amorphous (Al2O3)0.279(SiO2)0.529(La2O3)0.191 by HSE06 (remark: a learned potential made the glass) → calculated band gap including tail states 5.67 eV
amorphous (HfO2)0.671(Al2O3)0.135(ZrO2)0.153(La2O3)0.041 by r2SCAN (remark: a learned potential made the glass) → ε(0) 17.8
amorphous Al0.74Si0.26O1.375N0.17 by r²SCAN+rVV10 (remark: a learned potential made the glass) → density (d) 3.002 g/cm3, elastic modulus 147 GPa, mean number of nearest neighbours around a cation 4.36, mean bond length 1.775 angstrom, energy of formation ΔEf -2.91 eV per atom
amorphous Si38C36H20O6 at 2.075 g/cm³ by r2SCAN (remark: a learned potential made the glass) → ε(0) 8.30